Compound; System; Theory; Remark; Al–N distance in the transition state, breaking bond [Å]; Magnitude of the imaginary vibrational wavenumber at the saddle point, slab kept rigid [1/cm]; Zero-point vibrational energy correction to the forward reaction barrier [eV]
reaction Al(CH3CH(CH2)CH3)(Me-amd)* → Al(CH3CH(CH2)CH3)* + Me-amd* on Al-terminated NiAl(100); Me-amd: N,N'-dimethylacetamidinate; rev-vdW-DF2; DFT didn't follow the whole path; 1.97; 84; -0.04